Simulation summary

r²SCAN+rVV10 gives Pd$_{4}$Cu$_{3}$Sb in Pmma a mass density of 10.82 g/cm³, an energy relative to the most stable decomposition products of 22 meV atom⁻¹, a cohesive energy E$_{c}$ of 4.37 eV atom⁻¹ and a density of states at the Fermi level of 0.31 per eV per atom.
r²SCAN gives NaCaYCdF$_{8}$ in I$\bar{4}$m2 a cell volume per atom of 13.2 Å^3/atom.